DFT (LDA) predicts that Pt$_2$YSrP$_2$ [#164] has an electronic density of states near the Fermi level (within about 0.4 eV) of 0.359 states/eV per atom.